DFT results

CrB-type titanium monoboride | DFT (r2SCAN) | Ti-3d N(EF) per eV per Ti atom 0.82 | B-2p N(EF) per eV per B atom 0.074
Ba2SnBiSb (Pmmn) | r2SCAN+rVV10 | Ba-5d N(EF) per eV per Ba atom 0.33 | Sn-5s N(EF) per eV per Sn atom 0.053 | Sn-5p N(EF) per eV per Sn atom 0.44 | Bi-6s N(EF) per eV per Bi atom 0.019 | Bi-6p N(EF) per eV per Bi atom 0.42 | Sb-5s N(EF) per eV per Sb atom 0.029